Simulation summary

Compound & System & Theory & Remark & Result \\
\hline
the reaction Mo(C6H6)2* + O* → Mo(cyclo[CCHCHCHCHCH])(C6H6)* + OH* on Mo(321) precovered with 10.8 O per nm² & 1.67 nm² cell & harmonic transition-state theory on rev-vdW-DF2 & this method missed its lab check on clean surfaces' barriers; includes a transfer of charge that depends on the cell, and is probably overstated; an adsorbed state may be short-lived; it may split as it lands; the barrier may be too high, as the path starts above the reactants' lowest state; may be too fast, as any rise to the separated fragments isn't counted & log10 of the forward rate constant in s⁻¹ at 200 °C, per site at unit coverages -12.2; log10 of the forward rate constant in s⁻¹ at 300 °C, per site at unit coverages -8.0; log10 of the forward rate constant in s⁻¹ at 400 °C, per site at unit coverages -5.0 \\
the reaction Ru(dmbd)(CO)3* → Ru(dmbd)(CO)2* + CO* on Ru(10-15) precovered with 1.2 dmbd per nm² & 1.69 nm² cell, dmbd: 2,3-dimethylbutadiene & harmonic transition-state theory on RPBE//rev-vdW-DF2 & an adsorbed state may be short-lived; only an estimate, as no saddle converged; may be too fast, as any rise to the separated fragments isn't counted & base-10 logarithm of the forward reaction rate constant in s⁻¹ at 200 °C 13.0; base-10 logarithm of the forward reaction rate constant in s⁻¹ at 300 °C 13.1; base-10 logarithm of the forward reaction rate constant in s⁻¹ at 400 °C 13.0 \\